Computed values

With rev-vdW-DF2, we obtain for the reaction AlH3(N(CH3)3)* → AlH3* + N(CH3)3* on Al-terminated θ-CuAl2(001) precovered with 2.2 hfac per nm² (1.83 nm² cell, hfac: hexafluoroacetylacetonate) (remark: this method missed its lab check on clean surfaces' barriers; the layer has a lower arrangement that the search missed; the surface itself rearranges; counts from the reactant's rearranged layer; the search may have missed a lower arrangement of the layer; no saddle, and the path may rise further) a peak energy of the proposed reaction pathway with respect to the gaseous reactant of -1.08 eV.

Calculations on the reaction Si2H6* → SiH3SiH2* + H* on Si-terminated NbSi2(10-12) precovered with 7.8 CH3O per nm² (1.53 nm² cell) with RPBE//rev-vdW-DF2 (remark: the surface itself rearranges; the barrier may be far too high, as the top wasn't joined to the reactant; no saddle, as the path falls straight to the products) yield a peak energy of the proposed reaction pathway with respect to the gaseous reactant of 2.21 eV.

With rev-vdW-DF2, we obtain for the reaction Pt(CH3)2(CO)2* → Pt(CH3)2(CO)* + CO* on Si-terminated PtSi(011) (axes b < a < c) precovered with 5.7 I per nm² (A = 1.58 nm²) (remark: this method missed its lab check on clean surfaces' barriers; the barrier may be too high, as the path starts above the reactants' lowest state; no saddle was found on the path) a peak energy of the proposed reaction pathway with respect to the gaseous reactant of 0.50 eV.

Calculations on the reaction SiH2I2* → SiH2I* + I* on Si-terminated CoSi2(111) precovered with 3.4 (EtCp) per nm² (1.49 nm² cell) with RPBE//rev-vdW-DF2 (remark: the layer has a lower arrangement that the search missed; a lower path may have been missed; no saddle, and the path may rise further) yield a peak energy of the proposed reaction pathway with respect to the gaseous reactant of 2.58 eV.

With rev-vdW-DF2, we obtain for the elementary step MoO2Cl2* → MoO2Cl* + Cl* on the Si-terminated (110) surface of Mo3Si at a preadsorbed Si coverage of 8.9 nm⁻² (A = 1.35 nm²) (remark: this method missed its lab check on clean surfaces' barriers; no saddle, as the path falls straight to the products) a peak energy of the proposed reaction pathway with respect to the gaseous reactant of -2.41 eV.

With optB88-vdW//rev-vdW-DF2, we obtain for the elementary step Si3H8(ads) → SiH3SiH2SiH2(ads) + H(ads) on NiSi(111) terminated by both Ni and Si, at a 1-dimethylamino-2-propoxide precoverage of 1.9 nm⁻² (1.54 nm² cell, dmap: 1-dimethylamino-2-propoxide) (remark: the same calculation in rev-vdW-DF2 missed its lab check on clean surfaces' barriers; the layer has a lower arrangement that the search missed; getting through the layer probably has a higher barrier; no saddle, as the path falls straight to the products) a peak energy of the proposed reaction pathway with respect to the gaseous reactant of -0.50 eV.

Calculations on the reaction Al(CH3)2Cl* → Al(CH3)2* + Cl* on Al-terminated γ-TiAl(110) precovered with 3.7 CH3CH(CH3)O per nm² (A = 1.37 nm²) with r2SCAN+rVV10//rev-vdW-DF2 (remark: the same calculation in rev-vdW-DF2 missed its lab check on clean surfaces' barriers; the layer rearranges into a higher form than its reference, and a lower one may exist; the search may have missed a lower arrangement of the layer; any barrier to entering the layer is left out; no saddle, as the path falls straight to the products; the slab's lower magnetic state isn't used) yield a peak energy of the proposed reaction pathway with respect to the gaseous reactant of -0.47 eV.

With r2SCAN+rVV10//rev-vdW-DF2, we obtain for the reaction W(CH3)6* → W(CH3)5* + CH3* on Si-terminated tetragonal WSi2(112) precovered with 6.4 Cl per nm² (1.24 nm² cell) (remark: the same calculation in rev-vdW-DF2 missed its lab check on clean surfaces' barriers; the layer has a lower arrangement that the search missed; the surface itself rearranges; the layer rearranges into a higher form than its reference, and a lower one may exist; may include a further rebuilding of the surface; any barrier to entering the layer is left out; no saddle, as the path falls straight to the products; further bonds break past the saddle; the top lies below the separated reactants or products) a peak energy of the proposed reaction pathway with respect to the gaseous reactant of -0.47 eV.

With rev-vdW-DF2, we obtain for the elementary step O3* ⟶ O2* + O* on a Ru(10-15) surface precovered with 2,4-dimethylpentadienyl (C7H11) at 1.2 nm⁻² (1.69 nm² cell, dmpd: 2,4-dimethylpentadienyl) (remark: this method missed its lab check on clean surfaces' barriers; no saddle was found on the path) a peak energy of the proposed reaction pathway with respect to the gaseous reactant of -4.08 eV.

Calculations on the reaction Ni(Me-amd)2* → Ni(Me-amd)* + Me-amd* on Al/Ni-terminated NiAl(110) precovered with 5.5 C2H5 per nm² (1.64 nm² cell, Me-amd: N,N'-dimethylacetamidinate) with RPBE//rev-vdW-DF2 (remark: the barrier may be far too high, as the path may not begin at the reactant's lowest pose; counts from the reactant's rearranged layer; the top may be too high, as its layer is in a higher form than the reactant's; the search may have missed a lower arrangement of the layer; the barrier may be far too high, as the top wasn't joined to the reactant; getting through the layer probably has a higher barrier; no saddle, as the path falls straight to the products) yield a peak energy of the proposed reaction pathway with respect to the gaseous reactant of 4.64 eV.